First-principles data

[SCAN] Mg2SSe (space group P3m1, no. 156): calculated E_gap = 3.4 eV
[rev-vdW-DF2] N3NbTa2 (space group Cm, no. 8): calculated E_gap = 0.0 eV